{"formula": "MgHg3S2Se2", "sg": "Fmm2", "xc": "PBEsol", "remark": "doubtful: the gap is so narrow that the bands may be crossed or inverted", "computed direct band gap [eV]": 0.094}
{"formula": "ZnThBr6", "sg": "C2/m", "xc": "DD-RSH-CAM", "computed direct band gap [eV]": 5.159}
{"formula": "ordered Hg0.5Zn0.5Se", "sg": "P-4m2", "case": "at a pressure of 3 GPa", "xc": "HSE06", "computed direct band gap [eV]": 1.020}
{"formula": "Ga2AlP3", "sg": "C222", "xc": "evGW@r2SCAN", "computed direct band gap [eV]": 2.283}
{"formula": "Sc3LuO6", "sg": "P3m1", "xc": "DD-RSH-CAM", "computed direct band gap [eV]": 6.867}
{"formula": "Cd3Zn3SeTe5", "sg": "P3m1", "case": "at a pressure of 1.5 GPa", "xc": "HSE06", "computed direct band gap [eV]": 1.200}
{"formula": "Ag2Ga2S3Te", "sg": "C2", "case": "biaxial ε∥ = +3%, (001) plane", "xc": "DD-RSH-CAM", "computed direct band gap [eV]": 2.074}
{"formula": "ZrSiO4", "sg": "I41/amd", "case": "+1.5% biaxial strain in the (110) plane", "xc": "r²SCAN", "computed direct band gap [eV]": 5.406}